At the r²SCAN level, Ag₃In₂Ga₅ (C2/c) shows a nearest neighbours (Ag–Ga) of 2.61 Å, a nearest neighbours (Ga–Ga) of 2.62 Å and a nearest neighbours (In–Ga) of 3.03 Å. According to r²SCAN, TlNbV₂O₈ (Pnma) has a nearest neighbours (V–O) of 1.62 Å, a nearest neighbours (Nb–O) of 1.96 Å and a nearest neighbours (Tl–O) of 2.66 Å. At the r2SCAN+U level, TlNpWO6 (Cm) shows a nearest neighbours (W–O) of 1.83 Å, a nearest neighbours (Np–O) of 1.96 Å and a nearest neighbours (Tl–O) of 2.65 Å. At the r2SCAN+rVV10 level, CsCu₂PdCl₈ (C2/m) shows a nearest neighbours (Cu–Cl) of 2.15 Å, a nearest neighbours (Pd–Cl) of 2.37 Å and a nearest neighbours (Cs–Cl) of 3.45 Å. At the r²SCAN level, MgHfZn₄ (P6/mmm) shows a nearest neighbours (Zn–Zn) of 2.48 Å, a nearest neighbours (Hf–Zn) of 2.87 Å and a nearest neighbours (Mg–Zn) of 2.99 Å. At the r2SCAN+rVV10 level, K4HCl2F (P2/m) shows a nearest neighbours (K–F) of 2.76 Å, a nearest neighbours (K–H) of 2.82 Å and a nearest neighbours (K–Cl) of 3.03 Å. According to r²SCAN, Ba₂Ni₅Ge₃ (Ibam) has a nearest neighbours (Ni–Ge) of 2.30 Å and a nearest neighbours (Ba–Ni) of 3.23 Å. At the r²SCAN level, BaZnInGa₂ (Imm2) shows a nearest neighbours (Zn–Ga) of 2.58 Å, a nearest neighbours (Zn–In) of 2.74 Å and a nearest neighbours (Ba–Ga) of 3.48 Å. According to r²SCAN, ZrPd₄Au₃ (I4/mmm) has a nearest neighbours (Pd–Au) of 2.80 Å and a nearest neighbours (Zr–Pd) of 2.80 Å. At the r2SCAN+rVV10 level, C₁₄H₂₁NO (P2₁) shows a nearest neighbours (C–H) of 1.09 Å, a nearest neighbours (C–O) of 1.22 Å, a nearest neighbours (C–C) of 1.34 Å and a nearest neighbours (C–N) of 1.44 Å. According to r2SCAN+rVV10, DyNpPo₄ (Imm2) has a nearest neighbours (Dy–Po) of 3.13 Å, a nearest neighbours (Po–Po) of 3.14 Å and a nearest neighbours (Np–Po) of 3.18 Å. According to r2SCAN+rVV10, LiBiHg₂S₄ (I-42m) has a nearest neighbours (Li–S) of 2.41 Å, a nearest neighbours (Hg–S) of 2.56 Å and a nearest neighbours (Bi–S) of 2.70 Å. According to r2SCAN+rVV10, Hg3CdCl8 (R-3m) has a nearest neighbours (Cd–Cl) of 2.64 Å and a nearest neighbours (Hg–Cl) of 2.68 Å. At the r2SCAN+rVV10 level, C₆H₁₀Ba₂O₁₂S₂ (P2₁/m) shows a nearest neighbours (H–O) of 0.97 Å, a nearest neighbours (H–C) of 1.08 Å, a nearest neighbours (C–O) of 1.31 Å, a nearest neighbours (C–C) of 1.39 Å, a nearest neighbours (O–S) of 1.46 Å and a nearest neighbours (Ba–O) of 2.71 Å. At the r2SCAN+U level, CsSrUCl6 (P-31c) shows a nearest neighbours (U–Cl) of 2.78 Å, a nearest neighbours (Sr–Cl) of 2.90 Å and a nearest neighbours (Cs–Cl) of 3.52 Å. According to r²SCAN, Zr₄TaIn₃ (I4/mmm) has a nearest neighbours (Zr–In) of 3.00 Å and a nearest neighbours (Zr–Ta) of 3.00 Å.